We ran TM on Zr2Ge [I4/mcm] and found that its N(E) within ~0.4 eV of EF is 0.550 states/eV per atom.
When MoZnN2 [P63/mmc] (ε_biax = +0.75% in the (10-10) plane) is calculated with DFT (PBEsol), the strain energy is 1.770 meV per atom and the avg. in-plane stress (+ = tension) is 3.861 GPa.
We ran DFT (r2SCAN) on Ru2YSiP [I4mm] (lattice fixed to that of YFe2SiP) (remark: without LO-TO splitting) and found that its highest-frequency Γ mode without LO–TO splitting is 503 cm^-1.
When Al2CuNiRu [I4mm] (uniaxially strained by +2.4% along [110], zero transverse strain) is calculated with AM05, the N(E) within ~0.2 eV of EF is 0.455 states/eV per atom.